DFT (r2SCAN) predicts that O$_{48}$Sc$_{23}$VY$_{8}$ (P2, No. 3) has a volume per atom of 13 Å³/atom.
r2SCAN+rVV10 gives Mg2RhZn3 (R-3m) a volume per atom of 15 Å³/atom.